Simulation summary

1. amorphous InGaZnO4 generated with a cooling rate of 270 K/ps, O atom (bonded to 2 In and 1 Zn; 3.65 Å from the defect) at an O vacancy holding one H (charge -1; as H on metal; the missing O was bonded to 2 In and 1 Zn; nearest metals In at 1.9 Å, In at 2.0 Å, In at 2.6 Å, Ga at 3.2 Å and Ga at 3.3 Å): r2SCAN (remark: not checked against measurements; a learned potential made the glass; metals trap two of the electrons, and in HSE06 such forms are almost never as stable as charge +1; includes a lasting rearrangement of the glass; without the cell's charged background, about 0.2 eV higher per unit of positive charge; with the core hole its sign may differ) initial-state O 1s binding-energy shift (relative to its element's mean in the defect-free film) -0.36 eV, initial-state O 1s binding-energy shift (relative to the same atom without the defect) 0.05 eV